{"compound": "Li6ZnI8", "space_group": "Fm-3m", "method": "r²SCAN+rVV10", "average QTAIM atomic volume of Li [Å3]": 4.1, "average QTAIM atomic volume of Zn [Å3]": 13.4, "average QTAIM atomic volume of I [Å3]": 47.2}
{"compound": "Sc2MnIr3Si4", "space_group": "P-4m2, No. 115", "method": "r2SCAN", "average QTAIM atomic volume of Sc [Å3]": 11.1, "average QTAIM atomic volume of Mn [Å3]": 11.8, "average QTAIM atomic volume of Ir [Å3]": 25.7, "average QTAIM atomic volume of Si [Å3]": 11.5}
{"compound": "BaInNpBr6", "space_group": "P-31c", "method": "r²SCAN+U", "average QTAIM atomic volume of Ba [Å3]": 29.2, "average QTAIM atomic volume of In [Å3]": 34.0, "average QTAIM atomic volume of Np [Å3]": 22.4, "average QTAIM atomic volume of Br [Å3]": 45.0}
{"compound": "Co2GaAl", "space_group": "Fm-3m, No. 225", "method": "r2SCAN", "average QTAIM atomic volume of Co [Å3]": 14.6, "average QTAIM atomic volume of Ga [Å3]": 11.7, "average QTAIM atomic volume of Al [Å3]": 5.1}